Simulation summary

Q: What does r2SCAN meta-GGA give for a neutral niobium antisite on the molybdenum site (Nb_Mo) in NbMo2Si6 (space group C222) (36 atoms per supercell)?
A: The avg. 1NN radial relaxation around the defect (+ outward, − inward) is 0.020 angstrom and the maximum change in position of a host atom is 0.030 angstrom.

Q: What does r2SCAN meta-GGA give for a neutral Ta-on-Nb antisite in TiTaNb2Co8 (space group P-4m2) (24-atom cell)?
A: The avg. 1NN radial relaxation around the defect (+ outward, − inward) is -0.002 angstrom and the maximum change in position of a host atom is 0.018 angstrom.

Q: What does r2SCAN meta-GGA give for a neutral barium vacancy defect (Vac_Ba) (13-fold site) in Ba5Bi2P (space group P-1) (32 atoms per supercell)?
A: The avg. 1NN radial relaxation around the defect (+ outward, − inward) is -0.083 angstrom and the maximum change in position of a host atom is 3.744 angstrom.

Task: estimate the HSE06 hybrid DFT result for a neutral aluminum antisite on the sodium site (Al_Na) in NaAlSe2 (space group I-42d) (32 atoms per supercell).
Answer: avg. 1NN radial relaxation around the defect (+ outward, − inward) 0.046 angstrom and maximum change in position of a host atom 0.054 angstrom